First-principles data

Formula, Symmetry, System, Method, Electron affinity (EA) [eV]
Mg2ZnO3, P21/m, "(100) surface, 5.1 Å film", PBEsol+D3(BJ), 5.62